Simulation summary

Task: estimate the DFT (LDA) result for a freestanding sheet of O2PtZn in P4/nmm (1-layer).
Answer: effective mass of electrons 0.17 mₑ

Task: estimate the DFT (r2SCAN) result for AlBrN2Sn in I-4m2.
Answer: effective mass of electrons 0.13 mₑ

Q: What does DFT-PBE give for ordered Mg0.6Zn0.4O in C2/m?
A: The effective mass of electrons is 0.28 mₑ.

Q: What does PBE+D3(BJ) give for a freestanding sheet of ordered MoSe1.25S0.75 in Cm (1-layer)?
A: The effective mass of electrons is 0.66 mₑ.

Task: estimate the PBE+D3(BJ) result for a freestanding sheet of 1T-SSeSn (4-layer stack).
Answer: effective mass of electrons 0.36 mₑ

Q: What does DFT-PBE give for GeP4SiZn2 in I-4?
A: The effective mass of electrons is 0.48 mₑ.

Task: estimate the DFT (LDA) result for HfO2STeZr in P21.
Answer: effective mass of electrons 0.76 mₑ

Task: estimate the non-SCC DFTB+LJ (tight binding) result for a freestanding sheet of r-boron nitride (3-layer stack).
Answer: effective mass of electrons 0.54 mₑ

Task: estimate the GLLB-SC result for ordered WS0.5Se1.5 in C2/m (remark: doubtful).
Answer: effective mass of electrons 0.52 mₑ

Task: estimate the GLLB-SC result for a freestanding sheet of CO2Ti2 in I-4m2 (2-layer stack).
Answer: effective mass of electrons 0.50 mₑ

Task: estimate the mBJ result for MgGeO3 in Cm.
Answer: effective mass of electrons 0.41 mₑ

Task: estimate the DFT (r2SCAN) result for HfSiC2 in R3m (remark: doubtful).
Answer: effective mass of electrons 0.62 mₑ

Task: estimate the DFT (r2SCAN) result for YGaO3 in R-3c.
Answer: effective mass of electrons 0.51 mₑ

Q: What does DFT (r2SCAN) give for Be3MgO4 in Cm?
A: The effective mass of electrons is 0.48 mₑ.

Task: estimate the DFT (r2SCAN) result for ordered MoS1.5Se0.5 in Pm.
Answer: effective mass of electrons 0.70 mₑ

Q: What does DFT-PBE give for MgCdIn4O8 in F-43m?
A: The effective mass of electrons is 0.20 mₑ.